Compound; Symmetry; Case; Theory; Remark; Result; experiment
TiSnS3Te; P3m1; +1% biaxial strain in the (0001) plane, other dimensions held; PBE+D3(BJ); -; "energy relative to the unstrained structure 1.647 meV per atom; ⟨σ_∥⟩ (tension positive) 1.371 GPa"; -
CsKO; F-43m, No. 216; -; PBE0; -; theoretical energy gap 3.88 eV; -
Ge3C; P-4m2, No. 115; -; PBEsol; -; "Hill-averaged shear modulus G_H 62.18 GPa; Hill-averaged Young's modulus 156.1 GPa; single-crystal elastic constant C11 182.5 GPa; single-crystal elastic constant C12 69.21 GPa; single-crystal elastic constant C13 72.02 GPa; single-crystal elastic constant C33 165.6 GPa"; -
LaYbAl2O6; P-3m1; at 10 GPa; HSE06; 4f levels left out; theoretical energy gap 5.47 eV; -
LiAlSn2O6; Pmm2, No. 25; -; rigid-ion Morse (force field); -; V/N 11.9 Å³ per atom; -
Li2NbBiO6; R3, No. 146; -1% biaxial strain in the (0001) plane; HSE06@PBE; -; theoretical minimum direct energy gap 3.059 eV; -
Fe3C; Cmcm, No. 63; at 6 GPa; r2SCAN+rVV10; -; magnetization M 1.62 μB/atom; Fe3C (cementite, Pnma) at ambient pressure: saturation moment per atom = 1.2 μB (291 K, average per Fe atom at 18 C)
Ga3P2Sb; P3m1, No. 156; -; PBE; -; V/N 23.8 Å³ per atom; -
MnTe; -; two-dimensional crystal, on the lattice of CuTe; PBEsol; -; theoretical energy gap 0.00 eV; -
Ba3Pb2O7; I4/mmm, No. 139; -; PBEsol; doubtful; orientationally averaged effective hole mass (harmonic average) 1.057 m₀; -
ZrSnS4; Cmmm; -; revTPSS; -; theoretical energy gap 0.00 eV; -
In3PAs2; P63mc, No. 186; -; PET-OMat-S+D3(BJ) (machine-learned potential); -; bulk modulus B_0 55 GPa; -
Ti2PtSe2Te4; P3m1, No. 156; -; r2SCAN; doubtful: it includes the strain energy of another functional's geometry; E_f -0.81 eV atom⁻¹; -
PdNi6Cu2Sn3; P-3m1, No. 164; at 3 GPa; PBEsol; -; "a-axis length 4.169 angstrom; c-axis lattice parameter 10.26 angstrom; D_calc 10.13 g/cc; mean nearest-neighbour distance 2.509 angstrom; minimum distance from Ni to its nearest neighbors 2.486 angstrom; maximum distance from Ni to its first-shell neighbors 3.113 angstrom"; -
ordered Ga3.5Al0.5N3Sb; Pm, No. 6; -; PBE; -; theoretical energy gap 0.00 eV; -
AlB7N8; Imm2; -; rev-vdW-DF2; -; V/N 9.7 Å³ per atom; -